DFT results

| formula | space group | functional | bulk modulus [GPa] |
|---|---|---|---|
| La$_{2}$MgGe | P4/mmm | r²SCAN | 49 |
| LaIrSi$_{2}$ | Cmcm | r²SCAN | 129 |
| CuGeAsTe | R3m | r²SCAN+rVV10 | 66 |
| Pb2MoO5 | C2/m | r²SCAN | 35 |
| MgNi$_{3}$Zn$_{4}$ | P4/mmm | r²SCAN | 125 |
| Mg$_{2}$Ir$_{2}$Sn | Immm | r²SCAN | 119 |
| Sc$_{2}$NiPtC | P4/mmm | r²SCAN | 151 |
| BaCaCo$_{2}$F$_{8}$ | P$\bar{1}$ | r²SCAN+U | 60 |
| La3MnAlSe7 | P63 | r²SCAN+rVV10 | 54 |
| Li3SbO4 | P2/c | r²SCAN | 98 |
| CrPd$_{6}$Al | Cmmm | r²SCAN | 172 |
| C$_{8}$H$_{15}$Cl$_{3}$HgN$_{2}$ | Cc | r²SCAN+rVV10 | 11 |